Calculated properties

LAK run on monoclinic PbSnSi₃Ge₅ (Cm, No. 8) finished: E_mix (ref. Sn₂Si₃Ge₅ and Pb₂Si₃Ge₅, both Imm2) = 1.533 meV/atom